Calculated properties

According to PET-MAD-S 1.6 (machine-learned potential), orthorhombic AgCl5FSnTl [Imm2] (remark: doubtful: the cell and its end members may not have kept one structure) has an energy relative to the composition-weighted average of Tl2SnFCl5 and Ag2SnFCl5 in their I4mm forms of -0.216 meV atom⁻¹.